Calculated properties

Compound  System  Theory  Remark  r(Si–F) for the newly formed bond, product [Å]
Si(100)-(2×1) passivated with one Cl per dimer atom (two per dimer)  etch step F(g) → F (on the site's own Si), with the surface's Si-Si (the named bond) parted (the first reaction of F• near the Si-Si back bond of (*Si)2SiCl2; once the site has reacted with 1 Cl2), 1.18 nm² surface cell  r2SCAN+rVV10  includes the strain of a crowded layer; its electronic state is in doubt  1.60